Computed values

PET-OMAD-S (machine-learned potential) run on CsRb2KH4 (P4/mmm) finished: volume = 26.5 Å3/atom
PET-OMAD-S (machine-learned potential) run on TaNbMo6 (Amm2) finished: volume = 15.8 Å3/atom
WC run on Tl2PtBr2Cl4 (I4/mmm) finished: volume = 25.6 Å3/atom
rigid-ion Morse (force field) run on Ba3Ti2O7 (Fmm2), uniaxial strain ε = -0.75% along [010] (remark: doubtful) finished: volume = 14.3 Å3/atom
DFT (PBEsol) run on Pd2Au (Immm) finished: volume = 15.3 Å3/atom
HSE03 run on Lu2B (Fm-3m) finished: volume = 20.5 Å3/atom
hybrid DFT (HSE06) run on Ta2Nb2W4BC3 (Cm) finished: volume = 13.1 Å3/atom
PET-OMAD-S (machine-learned potential) run on Sc4AgAl3 (Pmmm) finished: volume = 19.0 Å3/atom
hybrid DFT (HSE06) run on SrSb3 (C2/m) finished: volume = 33.8 Å3/atom
DFT (PBEsol) run on ThGeSe (I4/mmm) finished: volume = 23.3 Å3/atom
r²SCAN+SOC run on LaAgBi2 (P4/nmm) finished: volume = 28.6 Å3/atom
HISS run on La2YScO6 (R3) finished: volume = 15.1 Å3/atom
r²SCAN+D3(BJ)-ATM run on CaMgVI6 (P312) finished: volume = 36.1 Å3/atom
DFT (r2SCAN) run on β-Nb2N (P-31m) finished: volume = 13.5 Å3/atom
vdW-DF3-opt2 run on Mg4TeS3 (P-43m) finished: volume = 25.2 Å3/atom
hybrid DFT (HSE06) run on ZrNiSi (P6_3mc) finished: volume = 15.1 Å3/atom